r²SCAN shifted to the HSE06 gap predicts that IrSiS (space group #14) has a refractive index (589 nm, 3° from c) of 3.96, a principal refractive index at 589 nm (axis close to the bc-plane normal) of 3.99 and a refractive index for 589 nm light polarised parallel to the b-axis of 4.28.

r²SCAN+U shifted to the HSE06 gap predicts that CaV3O7 (space group Pnma) has a real part of the refractive index for E ∥ a at 589 nm of 2.12, a refractive index for 589 nm light polarised parallel to the b-axis of 1.93 and a refractive index along the c axis at 589 nm of 1.88.

r²SCAN+rVV10 shifted to the HSE06 gap gives C8H17B10NO (space group #4) a refractive index (589 nm, nearly ⊥ ab plane) of 1.69, a refractive index for 589 nm light polarised parallel to the b-axis of 1.78 and a principal refractive index at 589 nm (5° from a) of 1.80.

r²SCAN+U shifted to the HSE06 gap predicts that CuCo2(AsO4)2 (space group P-1) has a refractive index (589 nm, 22° from c) of 1.81, a RI at 589 nm (vibration direction 19° from b) of 1.91 and a principal refractive index at 589 nm (45° from a) of 1.97.

r²SCAN+U+rVV10 shifted to the HSE06 gap predicts that LiWBr6 (space group #12) has a refractive index (589 nm, 50° from c) of 2.50, a principal refractive index at 589 nm (28° from a) of 2.61 and a refractive index for 589 nm light polarised parallel to the b-axis of 2.59.

r²SCAN+rVV10 shifted to the HSE06 gap predicts that C17H13BF2N2O (space group #2) has a principal refractive index at 589 nm (11° from a) of 1.53, a refractive index (589 nm, 44° from c) of 2.00 and a RI at 589 nm (vibration direction 37° from b) of 2.99.

r²SCAN shifted to the HSE06 gap+SOC gives BaBiTe2F (space group #129) an ordinary refractive index at 589 nm of 1.48 and a refractive index along the c axis at 589 nm of 3.29.

r²SCAN shifted to the HSE06 gap predicts that 6H-perovskite Ba3BiRu2O9 has a refractive index for 589 nm light polarised parallel to the b-axis of 2.38, a principal refractive index at 589 nm (axis close to the bc-plane normal) of 2.42 and a refractive index (589 nm, 7° from c) of 2.93.

r²SCAN+rVV10 shifted to the HSE06 gap gives Ba3Ge4P6 (space group P21/m) a refractive index at 589 nm normal to the ab plane of 3.62, a real part of the refractive index for E ∥ a at 589 nm of 3.65 and a refractive index for 589 nm light polarised parallel to the b-axis of 3.69.

r²SCAN shifted to the HSE06 gap gives Al2CS (space group #122) an ordinary refractive index at 589 nm of 2.54 and a refractive index along the c axis at 589 nm of 2.47.

r²SCAN+U shifted to the HSE06 gap predicts that Co3NbO8 (space group Cc) has a refractive index (589 nm, 21° from c) of 2.87, a principal refractive index at 589 nm (21° from a) of 3.08 and a refractive index for 589 nm light polarised parallel to the b-axis of 3.30.

r²SCAN+rVV10 shifted to the HSE06 gap gives Tl2NbSCl5 (space group #107) an ordinary refractive index at 589 nm of 2.31 and a refractive index along the c axis at 589 nm of 2.49.

r²SCAN shifted to the HSE06 gap gives Ba2Nb6O15(TeO3)2 (space group #12) a refractive index at 589 nm normal to the ab plane of 2.14, a real part of the refractive index for E ∥ a at 589 nm of 2.22 and a refractive index for 589 nm light polarised parallel to the b-axis of 2.25.

r²SCAN+rVV10 shifted to the HSE06 gap predicts that CsHg5Cl11 (space group #12) has a principal refractive index at 589 nm (5° from a) of 1.85, a refractive index for 589 nm light polarised parallel to the b-axis of 1.86 and a refractive index (589 nm, nearly ⊥ ab plane) of 2.11.

r²SCAN+rVV10 shifted to the HSE06 gap predicts that C8H7ClFNO (space group Cc) has a principal refractive index at 589 nm (42° from a) of 1.59, a refractive index for 589 nm light polarised parallel to the b-axis of 1.85 and a refractive index (589 nm, 47° from c) of 1.89.

r²SCAN+rVV10 shifted to the HSE06 gap predicts that Ba5OS4 (space group #79) has an ordinary refractive index at 589 nm of 2.17 and a refractive index along the c axis at 589 nm of 2.18.